First-principles data

Compound	Space group	Case	Method	Remark	Calculated band gap of the perfect crystal [eV]
CdTe	F$\bar{4}$3m	intrinsic SF on (111), spacing between periodic images d = 53 Å	HSE06 on r2SCAN geometries	-	1.512
GaP	F$\bar{4}$3m	coherent twin boundary with (111) as the twin plane, twinned by rotation, not reflection, boundary recurring every 34 Å	HSE06 on r2SCAN geometries	not checked against measurements	2.258
InAs	F$\bar{4}$3m	intrinsic SF on (111), 3% tensile strain normal to the plane, including the work done against the constant normal stress, periodic repeat of 51 Å	HSE06 on r2SCAN geometries	not checked against measurements; the cell has little or no gap	0.115
CdSe	P6$_3$mc	prism-plane stacking fault with (11$\bar{2}$0) fault plane, 1/2[1$\bar{1}$01] shift, periodic faults 31 Å apart	HSE06 on r2SCAN geometries	not checked against measurements	1.544
SiC	F$\bar{4}$3m	coherent twin boundary with (111) as the twin plane, twinned by rotation, not reflection, boundary recurring every 35 Å	HSE06 on r2SCAN geometries	not checked against measurements	2.226
ZnTe	F-43m	coherent twin boundary on (111), a rotation twin, under 3% tensile strain along the plane's normal, counting the work against that constant stress, repeated every 36 Å	TASK on r2SCAN geometries	not checked against measurements	2.436
AlSb	F$\bar{4}$3m	APB on (110), laterally displaced from the ideal geometry, in-plane biaxial strain ε = −2%, periodic faults 31 Å apart	DFT (r2SCAN)	not checked against measurements	1.154
GaAs	F-43m	coherent twin boundary on (111), a rotation twin, under 2% tensile biaxial strain in the plane, repeated every 36 Å	HSE06 on r2SCAN geometries	not checked against measurements	0.952
ZnSe	F-43m	intrinsic stacking fault on (111), under 3% tensile strain along the plane's normal, counting the work against that constant stress, repeated every 47 Å	HSE06 on r2SCAN geometries	not checked against measurements	2.215
BN	P63mc	I3 (T2) stacking fault on (0001), repeated every 50 Å	TASK on r2SCAN geometries	not checked against measurements	6.301
BeO	P63mc	extrinsic stacking fault on (0001), repeated every 50 Å	DFT (r2SCAN)	not checked against measurements	8.557
ZnS	P6$_3$mc	embedded four-layer slab with cubic stacking on (0001), both interfaces combined, period 56 Å	DFT (r2SCAN)	not checked against measurements	2.784
InSb	F-43m	intrinsic stacking fault on (111), repeated every 53 Å	HSE06 on r2SCAN geometries	the cell has little or no gap	0.251